| Formula | System | Functional | Remark | Result |
|---|---|---|---|---|
| free-standing HfO2 slab (parent phase: monoclinic P21/c, orientation: (001), cation layers: 6) | under +3% biaxial strain, clean surfaces | HSE06 on r2SCAN+rVV10 geometries | not checked against measurements | specific surface energy (mean of both faces, relative to the equally strained crystal) 1.56 J m⁻²; formation energy from unstrained monoclinic (P21/c) bulk 536.2 meV per cation; energy of the corresponding bulk at the same strain with respect to unstrained monoclinic (P21/c) bulk 82.6 meV per cation; vacuum-level difference ΔE_vac between the two sides (absolute value) 0.00 eV |
| clean RuAl(110) | etch step SF6(g) → F (on 1 Al) + SF5 (on 2 Ru), where the SF5 is held only through its F, with no bond from its S to the surface (SF6 breaking its S-F bond), 1.00 nm² slab cell | RPBE//r2SCAN+rVV10 | not checked against measurements; its electronic state is in doubt; r2SCAN+rVV10's magnetism here may be an artefact | adsorption energy before reaction (negative if bound) 0.17 eV; ΔE from the separated reactants to the product -2.31 eV |